rev-vdW-DF2 predicts that PH3 on clean Ir(111) (coverage 0.98 per nm², reacted: split into PH2 (on Ir) and H (on Ir), 1 P-H bond opened) (remark: the same calculation in r2SCAN+rVV10 missed its lab check; other products may be lower) has an adsorption energy of the reacted state relative to the gas-phase molecule (negative if exothermic) of -2.40 eV.

transition-state theory on ωB97M-V//r2SCAN+rVV10 gives H2O adsorbed on a full inhibitor layer of (dimethylamino)trimethylsilane (bound by SiMe3(NMe2) + H* → SiC3H9* + C2H7N; 2.0 per nm²) on β-Si3N4(0001) with 6.0 OH and 6.0 NH per nm² (1.50 nm² cell) (remark: r2SCAN+rVV10 missed its lab check on layers' densities and losses; the slab has a lower form) an activation energy for molecular desorption from the Arrhenius equation at 250 °C of 0.29 eV, a base-10 logarithm of the rate constant for desorption of the intact molecule in s⁻¹ at 150 °C of 12.3 and a base-10 logarithm of the rate constant for desorption of the intact molecule in s⁻¹ at 250 °C of 13.0.

PBEsol ΔSCF on r2SCAN geometries gives a Ru_Ge center in diamond-cubic Ge (Fd-3m) (at the measured lattice, charge 0, atom: Ge with 1 Ru at 2.37 Å and 3 Ge at 2.46 to 2.47 Å, 2.4 Å from the defect) (remark: such values missed their lab check; one k-point can split like atoms by about 0.3 eV) a change in germanium 2p binding energy from its perfect-crystal value of -0.35 eV.

rev-vdW-DF2 gives the reaction Ta(N(CH3)2)2N* → Ta(N(CH3)2)2* + N* on N-terminated ε-TaN(10-11) (remark: the saddle has no imaginary mode on a rigid slab) a TS Ta···N distance (bond cleavage) of 3.38 angstrom, a net adsorbate charge at the transition state from Bader analysis of -0.63 e and a zero-point energy correction to the forward activation energy of -0.05 eV.

PW6B95-D3(BJ)//ωB97X-D3(BJ) predicts that the NbClI4···AlCl2I product complex formed by gas-phase ligand exchange between NbI5 and AlCl3 (calculated as a singlet) (remark: not checked against measurements) has a ΔH_298 with respect to the isolated reactants of -100.8 kJ mol⁻¹.

ωB97M-V//ωB97X-D3(BJ) gives the gas-phase dissociative ionization e⁻ + CuCl(CNMe) → Cu(CNMe) + Cl⁺ + 2 e⁻ (CNMe: methyl isocyanide) (remark: not checked against measurements) a thermochemical threshold at 0 K of 18.25 eV.

dielectric-dependent range-separated hybrid r2SCAN gives Au/2H-MoS2 (adatom on a free-standing monolayer, ε_xx = ε_yy = +2%) (remark: such values missed their lab check) an E(+/0) - E_VBM of 0.80 eV, a donor ionization energy (+/0) of 1.44 eV, a position of the +1/0 defect transition level relative to E_vac of -5.71 eV, an acceptor ionization energy (0/−) of 2.26 eV, an E_CBM - E(0/−) of -0.02 eV and a position of the 0/-1 defect transition level relative to E_vac of -4.25 eV.

hybrid DFT (HSE06) gives an O vacancy near the interface of SiO2 on Si(110) (0.2 Å into the amorphous SiO2 from interface 1, at a site bonded to 2 Si) (remark: one site in one model) a net spin magnetic moment in charge state 0 of 0.00 Bohr magnetons and a d(Si–Si), shortest across the vacancy in the 0 charge state of 2.43 angstrom.

PBE0-D3(BJ)//ωB97X-D3(BJ) gives the gas-phase dissociation Mg(OMe) → Mg + OCH3 (remark: not checked against measurements) a bond strength (BDE, 0 K) of 2.38 eV.

RPA+rSE@PBEsol//r2SCAN+rVV10 gives HF adsorbed on hydroxylated anatase TiO2(001), with 4.7 terminal OH per nm² (coverage 0.78 per nm², intact) (remark: not checked against measurements; the real surface's reconstruction is left out; at best metastable, as a reacted form is lower in r2SCAN+rVV10) an electronic adsorption energy ΔE_ads, exothermic negative of -0.61 eV.

DFT (r2SCAN) gives an In atom (bonded to 6 O at 2.10 to 2.27 Å) in amorphous In2O3 (quenched structure 1, no defects) (remark: such values missed their lab check, which had only other elements; a learned potential made the glass) a ¹¹⁵In nuclear quadrupole coupling constant (C_Q) of -78 MHz and an asymmetry parameter of the nuclear quadrupole interaction of 0.30.

LAK predicts that interstitial H in a stack of monoclinic HfO2(010) between Mo(110) electrodes with 5.6 more O per nm² (in m-HfO2, 10.4 Å from the electrode surface plane at interface 2, areal density 9.4×10¹³ cm⁻²) (remark: one site in one model) has a charge state at the electrode Fermi level of -1 e, a Bader charge transfer from defect to electrode, in electrons gained by the electrode of -0.39 and a q_B(H), the net Bader charge of -0.56 e.